First-principles data

When Co1 Ge1 O6 Te1 in P4_2nm (gap: HSE06, wavelength: 589, thickness: 500) is calculated with r2SCAN+U with independent particles and HSE06's gap, where absorption reaches 1 per μm (remark: 1.07 eV above the gap), the optical absorption edge taken at α = 1 μm⁻¹ is 2.81 eV.
We ran r2SCAN with independent particles and r2SCANh's gap, where absorption reaches 1 per μm on Be8 In1 Mg7 S16 in P1 (gap: own, wavelength: 589, thickness: 500) (remark: by direct transitions alone, 0.29 eV above the indirect gap) and found that its optical absorption edge taken at α = 1 μm⁻¹ is 1.77 eV.
When Ca3 Cu4 N4 Sr1 in P-4m2 (gap: HSE06, wavelength: 589, thickness: 500) is calculated with r2SCAN with independent particles and HSE06's gap, where absorption reaches 1 per μm (remark: by direct transitions alone, 0.09 eV above the indirect gap), the optical absorption edge taken at α = 1 μm⁻¹ is 1.26 eV.
We ran r2SCAN+rVV10 with independent particles and HSE06's gap, where absorption reaches 1 per μm on As2 Ca1 Fe4 O24 S4 in P-1 (gap: HSE06, wavelength: 589, thickness: 500) (remark: by direct transitions alone, 0.04 eV above the indirect gap) and found that its optical absorption edge taken at α = 1 μm⁻¹ is 3.81 eV.
We ran r2SCAN+rVV10 with independent particles and HSE06's gap, where absorption reaches 1 per μm on Gd1 O4 Rb2 Sc1 in P2/m (gap: HSE06, wavelength: 589, thickness: 500) (remark: by direct transitions alone, 0.26 eV above the indirect gap) and found that its optical absorption edge taken at α = 1 μm⁻¹ is 4.95 eV.
When Ge1 O6 Sn2 in P4_2/mnm (gap: HSE06, wavelength: 589, thickness: 500) is calculated with r2SCAN with independent particles and HSE06's gap, where absorption reaches 1 per μm (remark: 0.76 eV above the gap), the optical absorption edge taken at α = 1 μm⁻¹ is 3.70 eV.
When BaNb2O4 in Pbcm (gap: HSE06, wavelength: 589, thickness: 500) is calculated with r2SCAN with independent particles and HSE06's gap, where absorption reaches 1 per μm (remark: by direct transitions alone, 0.13 eV above the indirect gap), the optical absorption edge taken at α = 1 μm⁻¹ is 1.59 eV.
When Cs3 Mo2 O24 S6 V1 in P-3 (gap: HSE06, wavelength: 589, thickness: 500) is calculated with r2SCAN+U with independent particles and HSE06's gap, where absorption reaches 1 per μm (remark: 0.62 eV above the gap), the optical absorption edge taken at α = 1 μm⁻¹ is 2.95 eV.